First-principles data

Pd5Cu2Sb (Fmmm), Ni substituting for Cu, 1 in 8
functional: r2SCAN
a: 9.207 Å
length of lattice vector b: 9.199 Å
c-axis length: 11.41 Å
mean distance between the dopant and its 9 nearest neighbours: 2.554 Å
volume change per atom: 0.115 %

HgWO4 (C2/c), Ga substituting for Hg, 1 in 4
functional: r2SCAN
a: 11.45 Å
length of lattice vector b: 5.976 Å
c-axis length: 5.094 Å
mean distance between the dopant and its 2 nearest neighbours: 1.923 Å
volume change per atom: -4.672 %

delafossite CuLaO2 (R-3m), vanadium replacing Cu, site fraction 1/8
functional: HSE06
a: 3.849 Å
c-axis length: 17.01 Å
mean distance between the dopant and its 2 nearest neighbours: 1.796 Å
volume change per atom: 0.569 %

Ga7AsSb6 (Imm2), Cd replacing Ga (site 3 of 4), site fraction 1/14
functional: r2SCAN
a: 4.297 Å
length of lattice vector b: 30.24 Å
c-axis length: 6.076 Å
mean distance between the dopant and its 4 nearest neighbours: 2.751 Å
volume change per atom: 1.072 %

stannite-type SnHgCu2Se4, In replacing Sn, site fraction 1/5
functional: r2SCAN
a: 5.853 Å
c-axis length: 11.51 Å
mean distance between the dopant and its 4 nearest neighbours: 2.606 Å
volume change per atom: -0.173 %

wurtzite InP (P6_3mc), Li replacing In, site fraction 1/18
functional: r2SCAN
a: 4.143 Å
c-axis length: 6.852 Å
mean distance between the dopant and its 4 nearest neighbours: 2.476 Å
volume change per atom: -0.952 %

Zn2MgSSe2 (Imm2)
functional: HSE06
a: 4.014 Å
length of lattice vector b: 4.032 Å
c-axis length: 17.08 Å
crystal density: 4.145 g/cm3
mean nearest-neighbour distance: 2.438 Å
smallest interatomic separation: 2.389 Å

Mo3Nb5 (P4/mmm)
functional: r2SCAN
a: 3.232 Å
c-axis length: 13.02 Å

SnAlTi4C2 (P-6m2)
functional: r2SCAN
a: 3.111 Å
c-axis length: 13.71 Å

Y2Sc2GaN5 (R3m), Si substituting for N (next to 3 Ga and 3 Y), 1 in 15
functional: r2SCAN
a: 3.335 Å
c-axis length: 40.51 Å
mean distance between the dopant and its 6 nearest neighbours: 2.430 Å
volume change per atom: 5.756 %

Ni3Pt3Fe4Mn2 (P4mm), Cu replacing Ni (site 3 of 3), Cu doping level: 16.7%
functional: PBEsol
a: 2.658 Å
c-axis length: 21.20 Å
mean distance between the dopant and its 12 nearest neighbours: 2.563 Å
volume change per atom: 0.434 %

tetragonal H4NI, Te replacing I, site fraction 1/8
functional: r²SCAN+D3(BJ)
a: 6.161 Å
c-axis length: 4.250 Å
mean distance between the dopant and its 4 nearest neighbours: 2.563 Å
volume change per atom: 0.571 %

Cs2CdPb (Cmcm), K substituting for Cs, 25% K
functional: HSE06
a: 12.02 Å
length of lattice vector b: 8.948 Å
c-axis length: 6.994 Å
mean distance between the dopant and its 15 nearest neighbours: 4.349 Å
volume change per atom: -4.472 %

Sn2Pb3MgSe6 (P3m1), Bi replacing Pb (site 2 of 3), Bi doping level: 16.7%
functional: r2SCAN
a: 4.249 Å
c-axis length: 20.98 Å
mean distance between the dopant and its 6 nearest neighbours: 2.978 Å
volume change per atom: 0.298 %

chalcopyrite InCuTe2, Ge replacing Cu, site fraction 1/8
functional: r2SCAN
a: 6.299 Å
c-axis length: 12.66 Å
mean distance between the dopant and its 4 nearest neighbours: 2.894 Å
volume change per atom: 3.527 %

zeta-Sn3Cu10 (P6_3/m), As replacing Sn, site fraction 1/6
functional: r2SCAN
a: 7.278 Å
c-axis length: 7.811 Å
mean distance between the dopant and its 13 nearest neighbours: 2.740 Å
volume change per atom: -0.850 %

PbRa2TeO6 (Fm-3m), Bi replacing Pb, site fraction 1/4
functional: r2SCAN
a: 8.749 Å
mean distance between the dopant and its 6 nearest neighbours: 2.358 Å
volume change per atom: -0.138 %

Pt3Ba (R-3m), Sr replacing Ba, site fraction 1/8
functional: r2SCAN
a: 4.571 Å
c-axis length: 16.20 Å
mean distance between the dopant and its 2 nearest neighbours: 2.889 Å
volume change per atom: -0.762 %

Ga3In5Se4S4 (P1), Sb replacing Se (site 2 of 4), site fraction 1/8
functional: rVV10
a: 3.961 Å
length of lattice vector b: 6.859 Å
c-axis length: 16.58 Å
mean distance between the dopant and its 3 nearest neighbours: 2.685 Å
volume change per atom: 1.262 %

RhNbAs2 (Pnma), Au replacing Rh, site fraction 1/8
functional: r2SCAN
a: 5.750 Å
length of lattice vector b: 3.558 Å
c-axis length: 12.88 Å
mean distance between the dopant and its 5 nearest neighbours: 2.624 Å
volume change per atom: 0.954 %

Be6NiZn (R-3m), Ga substituting for Be (next to 10 Be, 1 Ni and 3 Zn), 1 in 24
functional: r2SCAN
a: 3.698 Å
c-axis length: 18.56 Å
mean distance between the dopant and its 14 nearest neighbours: 2.529 Å
volume change per atom: 3.217 %

ZnMgSiO4 (Cm)
functional: r2SCAN
a: 10.15 Å
length of lattice vector b: 6.002 Å
c-axis length: 7.029 Å
crystal density: 3.878 g/cm3
mean nearest-neighbour distance: 1.731 Å
conventional-cell β: 133.4 deg

HgPdCs2Br6 (I4/mmm)
functional: HSE06
a: 8.010 Å
c-axis length: 11.44 Å

MgMnIn4S8 (R3m), Sn substituting for In (4-fold site), 1 in 8
functional: PBEsol
remark: not the ground state
a: 7.680 Å
c-axis length: 18.08 Å
mean distance between the dopant and its 4 nearest neighbours: 2.606 Å
volume change per atom: 0.257 %